Calculated properties

compound & symmetry & expt. & functional & result \\
\hline
rhombohedral Rb3LiSb4O12 & R3 & - & r²SCAN & volume 17 Å³ per atom \\
monoclinic BaIn2SnS6 & C2/m & - & PBE & ΔEf -0.9 eV/atom \\
ferripyrophyllite (FeSi2O5(OH)) & P-1 & - & r2SCAN+U & maximum local moment m_max 4.05 Bohr magnetons; spontaneous magnetization 0.00 T; energy advantage of parallel spin alignment over the best alternative arrangement -1 meV per magnetic atom \\
monoclinic Zr2V3F15 & P2/m & - & r2SCAN+U & volume 17 Å³ per atom \\
monoclinic LiLa2TaO6 & C2/m & - & r²SCAN & theoretical Eg (direct) 4.51 eV \\
orthorhombic CsCu2I3 & Cmcm & - & r2SCAN+rVV10 & ΔEf -0.7 eV/atom \\
orthorhombic CsPbBr3 & Cmcm & CsPbBr3 (orthorhombic, Pnma): density 4.87 g/cm³ (300 K) & HSEsol & theoretical Eg (direct) 4.37 eV; crystal density 5.03 g/cm^3; energy relative to competing phases 77 meV/atom \\
cubic TcH2 & Fm-3m & - & r²SCAN & volume 7 Å³ per atom \\